Calculated properties

## lithium scandium indium oxide (Li₂ScInO₄) in #119, (100)-oriented surface, 8.5 Å film
SevenNet-0 (machine-learned potential) results
specific surface energy: 0.71 J m⁻²

## yttrium scandium nitride (YSc₄N₅) in #12, (100)-oriented surface, 4.6 Å film
MACE-MPA-0 (machine-learned potential) results
specific surface energy: 2.58 J m⁻²

## CoRhAl2 in P4/mmm, (110) surface, 10.4 Å film
r2SCAN+rVV10 results
remark: doubtful: it includes the strain energy of another functional's geometry
specific surface energy: 2.43 J m⁻²

## NaLaZn3CdP4 in Pm
PET-MAD-S 1.6 (machine-learned potential) results
G_Hill: 36.21 GPa
Young's modulus E in the Hill approximation: 91.30 GPa
highest Γ-point phonon frequency of the simulation cell: 334.0 cm^-1
ΔE_mix vs. P2/m NaLaCd₄P₄ and P2/m NaLaZn₄P₄: 22.49 meV/atom